First-principles data

crystal & symmetry & experimental value & theory & result \\
\hline
rock-salt PbTe & Fm-3m & smallest direct gap = 0.32 eV (rocksalt, 300 K) & LAK & calculated lowest direct bandgap 1.37 eV \\
In4 Se8 Sn1 & R3m & - & HSE & calculated lowest direct bandgap 0.57 eV \\
Mg2 N8 Si5 & Cc & - & HSE & calculated lowest direct bandgap 4.78 eV; volumetric mass density 2.98 g/cc; ΔE vs. competing phases 52 meV/atom \\
Cu2S & P43212 & density = 5.93 g/cm³ (tetragonal, quenched high-pressure form, specific gravity); Cu2S (γ): smallest direct gap = 1.7 eV (film, 300 K, transmission and reflection) & HSE & calculated lowest direct bandgap 1.56 eV; volumetric mass density 5.83 g/cc; ΔE vs. competing phases 20 meV/atom \\
Ga1 Lu1 O3 & P6$_3$cm & - & HSE & calculated lowest direct bandgap 4.69 eV \\
chalcopyrite zinc silicon diarsenide & - & smallest direct gap = 2.13 eV (300 K, A transition, electroreflectance) & HSE & calculated lowest direct bandgap 1.77 eV \\
Li2 Si1 Te4 Zn1 & I$\bar{4}$2m & - & HSE & calculated lowest direct bandgap 1.84 eV; calculated band gap in the presence of spin-orbit coupling 1.59 eV; volumetric mass density 4.44 g/cc; ΔE vs. competing phases 24 meV/atom \\
Sc1 Sr1 Te4 Y1 & Pnma & - & HSE & calculated lowest direct bandgap 1.23 eV; calculated band gap in the presence of spin-orbit coupling 1.02 eV \\
BaV13O18 & P-1 & - & r2SCAN+U & calculated lowest direct bandgap 0.72 eV \\
Al2SbAs & I-42d & - & HSEsol & calculated lowest direct bandgap 1.74 eV; calculated band gap in the presence of spin-orbit coupling 1.59 eV; volumetric mass density 4.09 g/cc; ΔE vs. competing phases 17 meV/atom \\
I6 Li3 Lu1 & C2 & - & HSE & calculated lowest direct bandgap 4.52 eV \\
Ag1 Al1 Cd2 S4 & I$\bar{4}$2m & - & HSE & calculated lowest direct bandgap 2.49 eV; volumetric mass density 4.32 g/cc; ΔE vs. competing phases 0 meV/atom \\